First-principles data

Within a collision-limit estimate on ωB97M(2)//PBE0-D3(BJ), the gas-phase reaction ZrF4(OMe2) → ZrF4 + Me2O (remark: not checked against measurements) is found to have a log10 of the upper-bound first-order rate constant (s⁻¹) in the high-pressure limit at 200 °C of 8.0, a log10 of the upper-bound first-order rate constant (s⁻¹) in the high-pressure limit at 300 °C of 9.6 and a log10 of the upper-bound first-order rate constant (s⁻¹) in the high-pressure limit at 400 °C of 10.8.